Within HSE06, N on O's site next to a vacancy of O in cubic Sc2O3 (Ia-3) is found to have a binding energy Eb (Fermi level in the middle of the gap, positive if bound) of 0.84 eV, a binding energy Eb (Fermi level at the conduction band minimum, positive if bound) of -0.17 eV and a binding energy Eb (neutral defects, positive if bound) of 2.44 eV.